DFT results

- TaRh [P4/mmm]: MS2 formation energy -0.48 eV per atom
- SnAgPd2 [No. 225]: MACE-MPA-0 (machine-learned potential) formation energy -0.38 eV per atom
- Ta3TiC2 [No. 156]: DFT-LDA formation energy -0.63 eV per atom
- AlScYZn [No. 216]: rSCAN formation energy -0.45 eV per atom
- BiTeF [P63mc]: GGA-PBEsol formation energy -1.11 eV per atom
- SnWO5 [Cm]: r²SCAN+rVV10 (remark: doubtful: it includes the strain energy of another functional's geometry) formation energy -1.99 eV per atom
- Mn2SrBa2O8 [No. 166]: MS0 formation energy -2.56 eV per atom
- In2Al3PAs4 [I-4m2]: GGA-PBEsol formation energy -0.35 eV per atom
- SnLi2Rb2O4 [No. 12]: MACE-MPA-0 (machine-learned potential) formation energy -1.75 eV per atom
- HgK2Te [No. 225]: rSCAN (remark: doubtful: it includes the strain energy of another functional's geometry) formation energy -0.88 eV per atom
- Pd2Ca [No. 74]: r²SCAN formation energy -0.54 eV per atom
- SnLi2Se3 [No. 44]: SG4 formation energy -0.76 eV per atom